Within HSE06, Ca on Ga's site next to Mn on Ga's site in wurtzite GaN [P63mc] (charge -1, spin 2, about Cs symmetry, nucleus: Mn with 4 N at 1.87 to 2.04 Å, part of the defect and with the most spin) (remark: not checked against measurements) is found to have a C$_{Q}$(⁵⁵Mn) of 48.8 MHz and a η of 0.79.

Within PBEsol on HSE06 geometries, a Mn atom occupying a Zn lattice site (Mn$_\text{Zn}$) in wurtzite ZnO [P6$_{3}$mc] (charge 0, spin 5/2, about C3v symmetry, nucleus: Mn with 4 O at 2.03 to 2.04 Å, part of the defect and with the most spin) (remark: not checked against measurements) is found to have a C$_{Q}$(⁵⁵Mn) of 3.81 MHz.

A Mn atom occupying a Zr lattice site (Mn$_\text{Zr}$) in baddeleyite (ZrO$_{2}$) (charge +2, spin 1/2, about C1 symmetry, nucleus: Mn with 6 O at 1.84 to 2.00 Å, part of the defect and with the most spin) was studied in r2SCAN on HSE06 geometries (remark: not checked against measurements; the ground state is unsure; may be spin-contaminated), where its C$_{Q}$(⁵⁵Mn) equals 23.9 MHz.